DFT results

amorphous In-Ga oxide (In:Ga = 3:1), In atom (bonded to 6 O at 2.12 to 2.26 Å), defect-free, quenched sample 8
functional: r2SCAN with semicore states
remark: such values missed their lab check, which had only other elements; a learned potential made the glass
¹¹⁵In NQCC (C_Q): 162 MHz

amorphous In-Zn oxide (In:Zn = 2:1), In atom (bonded to 6 O; 2.96 Å from the defect) at interstitial H (charge +1; as a hydroxyl; nearest metals Zn at 2.4 Å, In at 2.6 Å, In at 2.8 Å, In at 2.9 Å and In at 3.0 Å)
functional: HSE06 on r2SCAN geometries
remark: such values missed their lab check, which had only other elements; a learned potential made the glass; the structure isn't a minimum in HSE06
¹¹⁵In NQCC (C_Q): -227 MHz

a-InGaZnO (In:Ga:Zn = 4:1:1), In atom (bonded to 5 O at 2.05 to 2.19 Å) (the lower in coupling of 2 such), defect-free, melt-quenched sample 5
functional: r2SCAN with semicore states
remark: such values missed their lab check, which had only other elements; a learned potential made the glass; the sign means little, as η is near 1
¹¹⁵In NQCC (C_Q): 191 MHz

non-crystalline In-Ga oxide of metal composition In:Ga = 2:1, In atom (bonded to 5 O; 3.68 Å from the defect) at an O vacancy holding one H (charge +1; as H on metal; the missing O was bonded to 2 In and 1 Ga; nearest metals In at 1.9 Å, Ga at 2.0 Å, In at 2.5 Å, In at 3.4 Å and In at 3.4 Å)
functional: LAK on r2SCAN geometries
remark: such values missed their lab check, which had only other elements; a learned potential made the glass
¹¹⁵In NQCC (C_Q): -184 MHz

non-crystalline In-Ga oxide of metal composition In:Ga = 1:2, In atom (bonded to 6 O; 2.46 Å from the defect) (the lower in coupling of 2 such) at interstitial H (charge +1; as a hydroxyl; nearest metals In at 2.5 Å, In at 2.5 Å, In at 2.7 Å, Ga at 2.7 Å and Ga at 2.7 Å)
functional: LAK on r2SCAN geometries
remark: such values missed their lab check, which had only other elements; a learned potential made the glass; the sign means little, as η is near 1
¹¹⁵In NQCC (C_Q): -195 MHz

am-In₂O₃, In atom (with a share of the trapped electrons; neighbours O at 2.12, 2.13, 2.19 and 2.38 Å; nearest metal In at 2.77 Å; 4.03 Å from the defect) at interstitial H (charge -1; as a hydroxyl; nearest metals In at 2.7 Å, In at 2.8 Å, In at 2.9 Å, In at 3.2 Å and In at 3.7 Å)
functional: LAK on r2SCAN geometries
remark: such values missed their lab check, which had only other elements; a learned potential made the glass; metals trap two of the electrons, and in HSE06 such forms are almost never as stable as charge +1
¹¹⁵In NQCC (C_Q): -318 MHz
η (EFG): 0.18

a-InGaZnO (In:Ga:Zn = 10:1:1), In atom (bonded to 5 O at 2.10 to 2.24 Å), defect-free, melt-quenched sample 7
functional: r2SCAN with semicore states
remark: such values missed their lab check, which had only other elements; a learned potential made the glass; the sign means little, as η is near 1
¹¹⁵In NQCC (C_Q): 220 MHz

amorphous In-Ga-Zn oxide (In:Ga:Zn = 3:2:1), In atom (bonded to 5 O and 1 H; to 6 O without the defect; 2.24 Å from the defect) at an O vacancy holding two H (charge +2; as one H on metal and a hydroxyl; the missing O was bonded to 3 In and 1 Ga; nearest metals In at 2.1 Å, In at 2.2 Å, Ga at 2.4 Å, In at 2.4 Å and Ga at 3.7 Å)
functional: LAK on r2SCAN geometries
remark: such values missed their lab check, which had only other elements; a learned potential made the glass
¹¹⁵In NQCC (C_Q): 279 MHz

non-crystalline In-Zn oxide of metal composition In:Zn = 5:1, In atom (bonded to 5 O; to 4 O without the defect; 3.11 Å from the defect) at an O vacancy (charge +2; the missing O was bonded to 3 In and 1 Zn; nearest metals Zn at 2.1 Å, In at 2.4 Å, In at 2.5 Å, In at 2.6 Å and In at 3.1 Å)
functional: HSE06 on r2SCAN geometries
remark: such values missed their lab check, which had only other elements; a learned potential made the glass
¹¹⁵In NQCC (C_Q): 269 MHz

non-crystalline In-Zn oxide of metal composition In:Zn = 1:2, In atom (bonded to 6 O at 2.17 to 2.34 Å), defect-free, melt-quenched sample 7
functional: LAK on r2SCAN geometries
remark: such values missed their lab check, which had only other elements; a learned potential made the glass
¹¹⁵In NQCC (C_Q): 102 MHz

amorphous InGaZnO4 (cooled at 3 K/ps), In atom (bonded to 5 O at 2.10 to 2.20 Å), defect-free, quenched sample 6
functional: LAK on r2SCAN geometries
remark: such values missed their lab check, which had only other elements; a learned potential made the glass
¹¹⁵In NQCC (C_Q): 161 MHz

non-crystalline In-Ga oxide of metal composition In:Ga = 1:1, In atom (bonded to 5 O; 2.55 Å from the defect) at interstitial H (charge -1; as a hydroxyl; nearest metals Ga at 2.4 Å, In at 2.5 Å, In at 2.6 Å, Ga at 2.6 Å and Ga at 2.8 Å)
functional: HSE06 on r2SCAN geometries
remark: such values missed their lab check, which had only other elements; a learned potential made the glass; it may ionize in a larger cell; metals trap two of the electrons, and in HSE06 such forms are almost never as stable as charge +1; includes a lasting rearrangement of the glass
¹¹⁵In NQCC (C_Q): 290 MHz

a-InGaZnO (In:Ga:Zn = 1:4:1), In atom (bonded to 6 O; 2.67 Å from the defect) at interstitial H (charge +1; as a hydroxyl; nearest metals Ga at 2.3 Å, Ga at 2.6 Å, In at 2.7 Å, Zn at 3.0 Å and Ga at 3.2 Å)
functional: HSE06 on r2SCAN geometries
remark: such values missed their lab check, which had only other elements; a learned potential made the glass
¹¹⁵In NQCC (C_Q): 165 MHz

a-InGaZnO (In:Ga:Zn = 2:1:3), In atom (bonded to 6 O at 2.11 to 2.53 Å), defect-free, melt-quenched sample 6
functional: r2SCAN with semicore states
remark: such values missed their lab check, which had only other elements; a learned potential made the glass
¹¹⁵In NQCC (C_Q): 162 MHz

non-crystalline In-Zn oxide of metal composition In:Zn = 1:5, In atom (bonded to 4 O; 3.79 Å from the defect) at interstitial H (charge -1; as a hydroxyl; nearest metals Zn at 2.5 Å, Zn at 2.5 Å, Zn at 2.6 Å, Zn at 2.7 Å and In at 2.9 Å)
functional: DFT (r2SCAN)
remark: such values missed their lab check, which had only other elements; a learned potential made the glass; it may ionize in a larger cell; metals trap two of the electrons, and in HSE06 such forms are almost never as stable as charge +1; includes a lasting rearrangement of the glass
¹¹⁵In NQCC (C_Q): -204 MHz
η (EFG): 0.62

non-crystalline In-Zn oxide of metal composition In:Zn = 1:1, In atom (bonded to 6 O; 3.66 Å from the defect) at an O vacancy holding one H (charge -1; as H on metal; the missing O was bonded to 1 In and 2 Zn; nearest metals Zn at 1.7 Å, In at 1.9 Å, Zn at 2.0 Å, Zn at 3.1 Å and Zn at 3.4 Å)
functional: HSE06 on r2SCAN geometries
remark: such values missed their lab check, which had only other elements; a learned potential made the glass; it may ionize in a larger cell; metals trap two of the electrons, and in HSE06 such forms are almost never as stable as charge +1
¹¹⁵In NQCC (C_Q): -230 MHz

amorphous In-Ga-Zn oxide (In:Ga:Zn = 3:1:1), In atom (bonded to 5 O and 1 H; to 6 O without the defect; 2.33 Å from the defect) at an O vacancy holding one H (charge +1; as H on metal; the missing O was bonded to 4 In; nearest metals In at 2.1 Å, In at 2.3 Å, In at 2.3 Å, In at 2.5 Å and In at 3.1 Å)
functional: HSE06 on r2SCAN geometries
remark: such values missed their lab check, which had only other elements; a learned potential made the glass
¹¹⁵In NQCC (C_Q): -248 MHz

a-InGaZnO (In:Ga:Zn = 2:3:1), In atom (bonded to 5 O; 3.41 Å from the defect) at an O vacancy holding one H (charge +1; as H on metal; the missing O was bonded to 2 In and 2 Ga; nearest metals Ga at 1.9 Å, Ga at 2.4 Å, In at 2.4 Å, In at 2.8 Å and In at 3.4 Å)
functional: HSE06 on r2SCAN geometries
remark: such values missed their lab check, which had only other elements; a learned potential made the glass
¹¹⁵In NQCC (C_Q): 319 MHz

non-crystalline In-Ga oxide of metal composition In:Ga = 1:5, In atom (with a share of the trapped electrons; neighbours O at 2.09, 2.18, 2.23 and 2.42 Å; nearest metal Ga at 2.58 Å; 3.24 Å from the defect) at an O vacancy holding one H (charge -1; as H on metal; the missing O was bonded to 3 Ga; nearest metals Ga at 1.7 Å, Ga at 1.8 Å, Ga at 2.2 Å, In at 3.2 Å and Ga at 3.4 Å)
functional: LAK on r2SCAN geometries
remark: such values missed their lab check, which had only other elements; a learned potential made the glass; metals trap two of the electrons, and in HSE06 such forms are almost never as stable as charge +1
¹¹⁵In NQCC (C_Q): -331 MHz
η (EFG): 0.67